1. W_6 on clean monoclinic WO₃(001), unreacted with the surface: GGA-PBEsol (remark: the same calculation in r2SCAN+rVV10 missed its lab check; rests on an intact structure that is metastable against reacting with the surface; the flat form isn't level) flat-lying to heaped or upright conversion energy -2.20 eV
2. 4-atom Al nanocluster on bare Si-Co-Si-terminated CoSi₂(111), unreacted with the surface: r²SCAN+rVV10 (remark: this method missed its lab check; the flat form isn't level) flat-lying to heaped or upright conversion energy 2.34 eV